Calculated properties

According to TASK, a vacant O site with 2 N occupying 2 adjacent O sites, near the amorphous HfO<sub>2</sub>/amorphous In<sub>2</sub>O<sub>3</sub> interface (1.0 Å into the a-HfO<sub>2</sub> from interface 1) (remark: one site in one model; involves a charge at which two N have bonded as N2 or its anion; the defect moves or rebonds away from this site; an unsure charge correction; its depth differs with its charge; the same calculation in HSE06 missed its lab check) has a (+6/+5) charge transition level above the a-In<sub>2</sub>O<sub>3</sub> VBM of 1.60 eV.